Computed values

Sc2BiSbO8 (0 1 0) surface [No. 65], 10.4 Å film
functional: TM
valence band maximum below the vacuum level: 7.2 eV

HfSnS4 (hafnium tin sulfide), nanosheet
functional: DFT-r2SCAN
valence band maximum below the vacuum level: 7.1 eV

Y4SnTe4 [C2/m], (010) surface, 4.3 Å film
functional: DFT-HSE06
valence band maximum below the vacuum level: 4.7 eV

Na3Bi (sodium bismuthide) [No. 165], (10-11) slab, 10.3 Å film
functional: HSE12s+SOC
valence band maximum below the vacuum level: 3.2 eV

Ba4As2O (1 0 0) surface [No. 107], 12.6 Å film
functional: N12-SX
valence band maximum below the vacuum level: 2.2 eV

CdHg4Se3Te2 (1 0 0) surface [No. 44], 8.9 Å film
functional: DFT-PBEsol
valence band maximum below the vacuum level: 5.1 eV

Li2HgSiSe4 (1 0 0) surface [No. 121], 14.3 Å film
functional: HSE12
valence band maximum below the vacuum level: 5.8 eV

CdGeN2 (cadmium germanium nitride) [No. 122], (1 1 0) slab, 6.9 Å film
functional: PBEsol+D3(BJ)
valence band maximum below the vacuum level: 5.5 eV